Simulation summary

Al substituting for Co in Na2CoSnO4 (space group C2/m) (1 in 4) was studied in PBE, where its lattice constant a equals 11.03 Å, its lattice constant b equals 3.142 Å, its lattice constant c equals 5.485 Å, its mean distance from the doped site to its 6 nearest neighbours equals 2.000 Å and its change in volume per atom equals -0.773 %.
Cd2TeS (space group P-4m2) was studied in PBE, where its lattice constant a equals 4.447 Å and its lattice constant c equals 6.268 Å.
Silicon on the boron site (Si_B) in Al3BSb2As2 (space group #25) (1 in 4) was studied in PBE, where its lattice constant a equals 4.072 Å, its lattice constant b equals 4.139 Å, its lattice constant c equals 11.67 Å, its mean distance from the doped site to its 4 nearest neighbours equals 2.605 Å and its change in volume per atom equals 2.422 %.
Within PBEsol, Pb2TeS (space group P4/mmm) is found to have a lattice constant a of 4.389 Å and a lattice constant c of 6.212 Å.
wurtzite SnC was studied in PBE, where its lattice constant a equals 3.585 Å and its lattice constant c equals 5.869 Å.
HfMoN2 (space group #187) was studied in PBEsol, where its lattice constant a equals 3.606 Å and its lattice constant c equals 4.382 Å.
Phosphorus on the tellurium site (P_Te) (next to 3 Mg and 1 Zn) in ordered Mg0.5Zn0.5Te (space group #156) (1 in 18) was studied in PBEsol, where its lattice constant a equals 4.367 Å, its lattice constant c equals 7.281 Å, its mean distance from the doped site to its 4 nearest neighbours equals 2.421 Å and its change in volume per atom equals -1.871 %.
Within PBE, aluminum on the silicon site (Al_Si) in HfPdSi (space group #62) (1 in 8) is found to have a lattice constant a of 6.617 Å, a lattice constant b of 3.893 Å, a lattice constant c of 7.635 Å, a mean distance from the doped site to its 9 nearest neighbours of 2.699 Å and a change in volume per atom of 0.825 %.
Nitrogen on the germanium site (N_Ge) in Si4Ge3C (space group #215) (1 in 12) was studied in PBEsol, where its lattice constant a equals 5.151 Å, its mean distance from the doped site to its 4 nearest neighbours equals 1.970 Å and its change in volume per atom equals -4.664 %.
Within r²SCAN, In substituting for Ag in AgCuAl3 (space group P3m1) (1 in 6) is found to have a lattice constant a of 4.221 Å, a lattice constant c of 5.354 Å, a mean distance from the doped site to its 11 nearest neighbours of 2.890 Å and a change in volume per atom of 2.903 %.
Within PBE, fluorine on the oxygen site (F_O) (next to 2 Al) in ScAlO3 (space group #155) (8.33% F) is found to have a lattice constant a of 5.171 Å, a lattice constant c of 13.64 Å, a mean distance from the doped site to its 2 nearest neighbours of 2.091 Å and a change in volume per atom of 1.809 %.
Bismuth on the selenium site (Bi_Se) in ordered WS1.5Se0.5 (space group #25) (1 in 4) was studied in PBE+D3(BJ), where its lattice constant a equals 3.180 Å, its lattice constant b equals 12.68 Å, its lattice constant c equals 5.516 Å, its mean distance from the doped site to its 3 nearest neighbours equals 2.874 Å and its change in volume per atom equals 2.729 %.